CCSD(T)//ωB97X-D3(BJ) gives the gas-phase ion-pair formation e⁻ + ZnPh → Zn⁺ + Ph⁻ + e⁻ (remark: not checked against measurements) a 0 K thermochemical threshold energy of 9.46 eV.

ωB97M-V//r²SCAN+rVV10 gives (tert-butyl)phosphine adsorbed on 2×1-reconstructed Si(100) with both atoms of each dimer terminated by one H apiece (lateral cell area: 1.18 nm²) (remark: not checked against measurements) a molecular adsorption energy (negative if bound) of -0.44 eV.

ωB97X-D3(BJ) predicts that the gas-phase insertion reaction of SiF₂ with SiHCl₃ giving SiHF₂SiCl₃ has a 298 K reaction entropy at 1 bar of -155.3 J/(mol K) and a ZPE contribution to the enthalpy of reaction of 6.3 kJ/mol.

r²SCAN+rVV10 predicts that a 6-layer stack of BN in Ab Bc Ab Bc Ab Bc stacking (registry given bottom first, anions in caps) (remark: not checked against measurements) has an areal binding energy per interlayer interface of 21.72 meV Å⁻².

HSE06+rVV10 on r²SCAN+rVV10 geometries predicts that K adatom on freestanding h-BN monolayer with one missing hexagonal ring (six atoms) (remark: the same calculation in r2SCAN+rVV10 missed its lab check) has an E_sheet + E_free atom − E_sheet+atom at the most stable site of 3.26 eV and a most favourable site energy, adatom on the perfect sheet taken as zero of -3.07 eV.

PBEsol on HSE06 geometries gives the model's 3 O atoms bonded to two Zn and one Ga in the amorphous InGa3Zn2O8 in a stack of non-crystalline HfO₂ layer over a non-crystalline InGa₃Zn₂O₈ underlayer (remark: atoms' shifts narrowly missed their lab check; one small model of the interface) a site-averaged O 1s XPS binding energy shift from the mean peak position inside the amorphous InGa₃Zn₂O₈ (initial-state approximation) of -0.73 eV, a minimum initial-state ΔBE(O 1s) vs. mean line in the a-InGa₃Zn₂O₈ interior of -1.02 eV and an O 1s ΔBE_max (initial state, vs. a-InGa₃Zn₂O₈ interior mean) of -0.32 eV.

ωB97M-V//ωB97X-D3(BJ) predicts that the gas-phase dissociation Ir(acac)⁺ → Ir⁺ + acac (acac: acetylacetonato) (remark: not checked against measurements; includes a large, rough spin-orbit shift; a ground state's spin is unsure) has a 0 K dissociation energy of 5.22 eV.

LDA gives 2L SnS₂ with antiparallel AbC-AcB stacking order (ε_biaxial = +4%, registry given bottom first, anions in caps) (remark: not checked against measurements) a spacing of the atomic planes bounding the van der Waals gap of 2.639 Å, a Δφ (electrostatic potential in vacuum, above minus below) of 53.8 mV, an in-plane rigid-layer mode frequency of 26.4 cm-1, an interlayer breathing mode frequency in the rigid-layer approximation of 37.2 cm-1 and an atom-averaged electrostatic potential of the upper layer minus that of the lower layer of 54.0 mV.

r²SCAN+rVV10 gives a 3-atom Bi cluster on bare α-Al2O3(0001) (lowest heaped or upright form) a shortest Bi-Bi distance in the cluster of 2.86 Å, a nearest-neighbour distance to surface Al of 3.00 Å, a Bader charge transfer from the cluster to the support (positive when the cluster loses electrons) of 0.10 e, a total Hirshfeld spin moment of the cluster of 0.9 μB and an E_adh (vs. isolated cluster at its as-adsorbed geometry, positive if bound) of 1.06 eV.

rev-vdW-DF2//r²SCAN+rVV10 gives tetrakis(ethylmethylamido)hafnium adsorbed on a full inhibitor layer of acetylacetone (enol) (bound by Hacac → C5H7O2* + ½ H2; 2.7 per nm²), less one molecule per cell, on bare W(110) slab (lateral cell area: 1.48 nm²) (remark: not checked against measurements) a molecular adsorption energy (negative if bound) of -0.91 eV.

GGA-PBEsol predicts that polar orthorhombic Hf₀.₂₅Zr₀.₇₅O₂ (S.G. 29, Pca21), 3.12% O site vacancies, uncompensated (0 GPa, Zr₂₄Hf₈O₆₂ quasirandom supercell, single configuration, single domain, 1-axis on the long axis, 3-axis on the polarization vector as defined from cubic fluorite) (remark: not checked against measurements) has an elastic stiffness C11 of 365 GPa, an elastic stiffness C22 of 363 GPa, an elastic stiffness C33 of 332 GPa, an elastic stiffness C23 of 119 GPa, an elastic stiffness C13 of 112 GPa and an elastic stiffness C12 of 149 GPa.

ωB97M-V//ωB97X-D3(BJ) predicts that the gas-phase dissociative electron attachment e⁻ + WOCl4 → WOCl3 + Cl⁻ (remark: not checked against measurements) has a 0 K thermochemical threshold energy of -0.83 eV.

ωB97X-D3(BJ) gives the oxidative addition reaction Co(CO)₃ + N₂H₄ → Co(NH₂)₂(CO)₃ in the gas phase a r(N···N) in the product, broken bond of 2.56 Å, a MBO of the cleaved N–N bond in the product of 0.03, a Co-N distance (shorter new bond in the product) of 1.85 Å, a Co-N Mayer bond order (shorter new bond in the product) of 1.01, a Co-N distance (longer new bond in the product) of 1.94 Å and a Co-N Mayer bond order (longer new bond in the product) of 0.87.

RPBE gives symmetric [12̄10] tilt GB on the (101̄3) plane in hcp Re (remark: the same calculation in r2SCAN missed its lab check) a grain-boundary energy, γGB of 0.541 J m-2.

LAK ΔSCF on r²SCAN geometries predicts that an In atom (with a share of the trapped electrons; neighbours O at 2.14, 2.18, 2.22 and 2.47 Å; nearest metal In at 2.93 Å; 1.75 Å from the defect) at an O vacancy (charge 0; the missing O was bonded to 2 In and 1 Zn; nearest metals In at 1.6 Å, In at 1.7 Å, Zn at 2.2 Å, Ga at 3.2 Å and Zn at 3.3 Å) in InGaZnO₄ (amorphous, low density, 5.24 g/cm³) (remark: not checked against measurements; a learned potential made the glass) has an In 3d core-level shift (CLS) from the mean In binding energy in the pristine film of -0.27 eV.

rev-vdW-DF2 on r²SCAN+rVV10 geometries predicts that the reaction Ti-O + H2 → Ti-H + H-O of one molecule with one Ti-O bond in amorphous TiO2 (at one 1.83 Å bond picked for a low transition state, with the attacked Ti bonded to 6 O, and the leaving O to 2 Ti at an angle of 146° to the bond) (remark: barely checked against measurements; a learned potential made the glass; other bonds change too; probably about 0.2 eV too low, to judge by coupled cluster on molecules; the search is unsure in glasses with a metal; reducing the cations instead may be far more favourable; the attacked bond doesn't fully break; a higher saddle may lie on the way) has a transition-state energy relative to the gas-phase molecule and pristine glass of 1.24 eV and an energy barrier relative to the most stable pre-reaction complex at the bond of 0.86 eV.